Cd5ZnSTe5 (P3m1, trigonal) | Stillinger-Weber (force field) | bulk modulus: 47 GPa